First-principles data

compound, symmetry, theory, effective mass of electrons [mₑ]
Cd2Cs3Br2Cl5, I4/mmm, r²SCAN+rVV10, 0.45
C12H9BrN2, P-1, r²SCAN+rVV10, 2.00
PdCaO3, Cmcm, r²SCAN, 1.30
Rb4ZnF6, R-3c, r²SCAN, 0.51
CaBaNa2Cl6, R3, r²SCAN+rVV10, 0.48
GdLiSe2, R-3m, r²SCAN, 0.56
Tl2Te2O5, P21/c, r²SCAN+rVV10, 0.65
K2ZnCr2O8·2H2O, C2/c, r²SCAN, 6.30